{"formula": "amorphous InGaZnO4 (a-InGaZnO4)", "case": "In atom (bonded to 6 O; 2.93 Å from the defect) at an O vacancy holding one H (charge -1; as H on metal; the missing O was bonded to 1 In and 2 Ga; nearest metals Ga at 1.5 Å, Zn at 1.6 Å, Zn at 2.3 Å, Ga at 2.5 Å and Ga at 3.0 Å)", "xc": "LAK on r2SCAN geometries", "remark": "such values missed their lab check, which had only other elements; a learned potential made the glass; metals trap two of the electrons, and in HSE06 such forms are almost never as stable as charge +1; the sign means little, as η is near 1", "quadrupole coupling constant C_Q of ¹¹⁵In [MHz]": 148}